DFT-PBEsol gives W₂Si in P3̄1m, No. 162 (under biaxial strain of +2% in the (0001) plane, other dimensions fixed) an optical reflectivity at a wavelength of 589 nm of 52.65 %, a RI at 589 nm of 4.606, an Im(ñ) at 589 nm of 2.736, a RI at 193 nm of 1.287 and an Im(ñ) at 193 nm of 2.496. DFT-PBEsol gives RbSO₄F in P1̄, No. 2 an E_form of -1.4 eV per atom. DFT-PBEsol predicts that Hg₂Ba₂AsSbF₂ in P4mm, No. 99 (remark: doubtful) has a length of lattice vector c of 9.220 Å. PBEsol+DMFT predicts that ZnMnIn₂F₆ in Fm3̄m, No. 225 has a largest paramagnetic-state d-shell local moment at long times of 4.904 Bohr magnetons and a largest instantaneous d-shell magnetic moment of 4.914 Bohr magnetons. PET-OMAD-S (machine-learned potential) predicts that SnCd4S3Se2 in R3m (remark: without LO-TO splitting) has a highest-frequency Γ mode without LO–TO splitting of 275 cm^-1. PET-OMat-S (machine-learned potential) gives Nb2Co3Si in P63/mmc a C44 of 88.96 GPa, a Voigt-Reuss-Hill Poisson ratio ν_VRH of 0.273, an isotropic aggregate V_P of 6.446 km/s, a shear sound speed (polycrystalline) of 3.604 km/s and a Debye temperature derived from elastic moduli of 509.9 K. MACE-MPA-0 (machine-learned potential) predicts that PdFe₃Te₈ in C2/m, No. 12 has a lowest q = 0 optical phonon frequency ν_opt (minus sign if imaginary) of 45.05 cm^-1. SOGGA gives OsCo5Ga6 in Immm a theoretical band gap of 0.0 eV. DFT-PBEsol predicts that TaNbW6 in P4/mmm (+3% biaxial strain in the (001) plane, other dimensions held) (remark: doubtful: the k-mesh, or the interpolation on it, may be too coarse) has a DOS near E_F (about ±0.2 eV) of 0.383 states/eV per atom. DFT (r2SCAN) gives CuAgCdGeSe2Te2 in P1 (-1% uniaxial strain along [010]) an E_strain of 0.314 meV/atom and a uniaxial stress (tension positive) of -0.332 GPa. DFT (LDA) predicts that Co3Pt2Ni in P3m1 (on the lattice of Ru3Pt2Ni) has a DOS near E_F (about ±0.2 eV) of 1.195 states/eV per atom, a DOS spin polarization near E_F of -67.85 % and a highest spin magnetic moment among all atomic sites of 1.912 Bohr magnetons. PET-OMAD-S (machine-learned potential) predicts that AlCuZr in P6̄2m, No. 189 has an arithmetic mean of the Voigt and Reuss shear moduli of 66.24 GPa, a Hill-averaged Young's modulus of 167.2 GPa, a C11 of 194.9 GPa, a C12 of 67.05 GPa, a C13 of 91.41 GPa and a C33 of 166.6 GPa. r²SCAN+D3(BJ) predicts that MoSe₂ in P2₁/m, No. 11 (remark: doubtful: the average over energy may be far from the value at the Fermi level itself, and can even change the other way) has a DOS near E_F (about ±0.2 eV) of 0.180 states/eV per atom. DFT (LDA) gives PtNi in Pmmn a cell volume per atom of 13 Å³/atom. B3LYP predicts that GaScN₂ in Cm, No. 8 has a theoretical band gap of 2.4 eV. DFT-PBEsol gives TaBiPb₂O₆ in Pmm2, No. 25 (remark: doubtful) a hole conductivity effective mass (directional harmonic mean) of 1.360 m₀. DFT (r2SCAN) gives FeSc₂CaS₆ in R3̄, No. 148 (remark: doubtful) a magnetic moment of 0.3 μB per atom. HSE06+D3 gives TaNbI6Br2 in C2 a cell volume per atom of 36 Å³/atom. evGW0@PBEsol gives Ag₄Cl₂IBr in Ama2, No. 40 a theoretical band gap of 1.9 eV. PET-OMat-S+D3(BJ) (machine-learned potential) gives AlGaIn₂N₄ in Amm2, No. 38 a cell volume per atom of 13 Å³/atom. DFT (LDA) predicts that Ga₂AuAgS₈ in P1̄, No. 2 has a theoretical band gap of 0.0 eV. MACE-MPA-0 (machine-learned potential) gives Sn₄InCo₂Au in P3̄m1, No. 164 a cell volume per atom of 21 Å³/atom. HSEsol gives FeMn₂Si in F4̄3m, No. 216 (remark: doubtful) a DOS near E_F (about ±0.2 eV) of 0.150 states/eV per atom, a DOS spin polarization near E_F of 88.26 % and a highest spin magnetic moment among all atomic sites of 3.500 Bohr magnetons. hybrid DFT (HSE06) predicts that TaMo₂TiSi₄ in Pmm2, No. 25 ((100)-plane biaxial strain: +2.4%) has a theoretical band gap of 0.0 eV.